HfNbCr (Imma)
functional: r2SCAN
remark: metallic, and in good metals electrons carry most of the heat
B/G: 2.53
longitudinal sound velocity v_L: 4.39 km/s
v_t: 2.23 km/s
average acoustic velocity: 2.50 km/s
θ_D: 284 K
minimal lattice thermal conductivity (k_min): 0.72 W/(m·K)

C4H12F6N10Si (P-1)
functional: r2SCAN+rVV10 shifted to the HSE06 gap
589 nm refractive index for polarization 39° off the c-axis: 1.43
refractive index at 589 nm in a direction 36° from the a axis: 1.69
refractive index at 589 nm in a direction 54° from the a axis: 1.73

Cs2RbTl3Cl6 (C2/m)
functional: r2SCAN+rVV10
average Bader volume of Cs: 38.5 Å³
average Bader volume of Rb: 28.9 Å³
average Bader volume of Tl: 33.5 Å³
average Bader volume of Cl: 35.9 Å³

CrRh6Al5 (Immm)
functional: r2SCAN
3d-projected local density of states at the Fermi level per eV per chromium atom: 1.19
4d-projected local density of states at the Fermi level per eV per rhodium atom: 0.37
3p-projected local density of states at the Fermi level per eV per aluminum atom: 0.081